Computed values

r2SCAN shifted to the HSE06 gap+SOC predicts that BiGaCl4 in C2/c, no. 15 has a refractive index at 589 nm at 17° to the c axis of 2.16, a refractive index for 589 nm light polarised at an angle of 10° to the a-axis of 2.28 and a nb(589 nm) of 2.38.
r2SCAN shifted to the HSE06 gap gives Ca3Al2N4 in P2_1/c, no. 14 a refractive index along the c axis at 589 nm of 2.27, a n(589 nm) for E ⊥ bc of 2.28 and a nb(589 nm) of 2.32.